Task: estimate the r2SCAN+rVV10 result for the (0 1 0) surface of Sb3AsS6 (Pmc21).
Answer: surface energy γ 0.3 J/m^2

Task: estimate the r2SCAN+rVV10 result for the (0 0 1) surface of ordered CuAlTe1.5S0.5 (C2).
Answer: surface energy γ 0.6 J/m^2

Task: estimate the r2SCAN result for the (01-12) surface of ilmenite-type CaSnO3.
Answer: surface energy γ 1.1 J/m^2

Task: estimate the r2SCAN result for the (111) surface of Heusler Co2TiAl (Fm-3m).
Answer: surface energy γ 2.9 J/m^2

Task: estimate the r2SCAN+D4 result for the (1 1 0) surface of P4Se5 (Pna21).
Answer: surface energy γ 0.1 J/m^2

Q: What does r2SCAN give for the (100) surface of Cu2BeSnSe4 (I-4)?
A: The surface energy γ is 0.7 J/m^2.

Q: What does r2SCAN give for the (1 1 0) surface of CuAlTeS (Cc)?
A: The surface energy γ is 0.4 J/m^2.

Q: What does r2SCAN give for the (1 0 1) surface of thorium ruthenium silicide Th2RuSi3 (Imm2)?
A: The surface energy γ is 1.5 J/m^2.

Task: estimate the r2SCAN+rVV10 result for the (010) surface of Ga2AlAsSe3 (Cm).
Answer: surface energy γ 0.6 J/m^2

Task: estimate the r2SCAN result for the (10-10) surface of Tb3CuSnS7 (P63).
Answer: surface energy γ 0.6 J/m^2

Q: What does r2SCAN give for the (10-13) surface of V2Mn4Al3 (P-3m1)?
A: The surface energy γ is 1.9 J/m^2.

Task: estimate the r2SCAN result for the (0 1 0) surface of Rb4As2S5 (Cm).
Answer: surface energy γ 0.3 J/m^2